Y2NiPt2 (Immm) by r2SCAN -> magnetic moment on the nickel atom 0.39 μB, magnetic moment on the platinum atom 0.03 μB